Simulation summary

crystal	symmetry	system	method	result
WO<sub>3</sub>(001) surface	P2<sub>1</sub>2<sub>1</sub>2<sub>1</sub>	outermost layer O, subsurface WO<sub>2</sub>	r2SCAN	O surface-atom displacement along the outward normal, referenced to the slab center 0.18 Å
Fe2AuAl3	P4/mmm	(001) surface, ending in half a plane of Au over Al	r2SCAN	Au surface-atom displacement along the outward normal, referenced to the slab center -0.16 Å
Co2TaGa	Fm-3m	(111) surface, ending in half a plane of Ga over Co	r2SCAN	Ga surface-atom displacement along the outward normal, referenced to the slab center -0.15 Å
SrAl<sub>2</sub>Si<sub>2</sub>(0001) surface	P-3m1	outermost layer half a plane of Sr, subsurface Si	r2SCAN	Sr surface-atom displacement along the outward normal, referenced to the slab center -0.34 Å